DFT results

- clean W(110), surface W atom (bonded to 10 W, and to O of the adsorbate; 0.1 Å above the adsorbate-free surface's top heavy atom; one of 6 alike) beside intact adsorbed RuO4, coverage 0.88 per nm²: PBEsol ΔSCF on r²SCAN+rVV10 geometries (remark: its lab check passed, but had no case like this; partly dissociated, with a bond stretched by over 18%; at best metastable, as a reacted form is lower) BE(W 4f7/2) relative to the Fermi edge with single-line experimental calibration 31.40 eV, ΔEB(W 4f7/2) relative to the substrate line 0.01 eV